| crystal | space group | case | method | result |
|---|---|---|---|---|
| potassium oxide | #136 | - | PBEsol | CBM effective mass 0.37 m₀ |
| cinnabar cadmium telluride | - | sheared by +3% between the [11-20] and [1-100] axes | SevenNet-0+D3(BJ) (machine-learned potential) | E_strain 1.054 meV per atom; shear stress τ 0.366 GPa |
| RuCo4Ni | Amm2 | - | vdW-DF | magnetic moment 1.02 μ_B/atom |
| CoRhMnSi | #216 | - | r2SCAN | B0 222 GPa |
| silver bismuth telluride | #166 | R-3m symmetry prior to optimization | vdW-DF-cx | enthalpy of formation -0.10 eV per atom |
| SnW2S8 | P-3m1 | - | r2SCAN+D3(BJ) | enthalpy of formation -0.23 eV per atom |
| Ta5Sb | #10 | - | r2SCAN | average volume per atom 18.4 Å3/atom |
| MnAlSi | Pnma | - | r2SCAN | enthalpy of formation -0.27 eV per atom |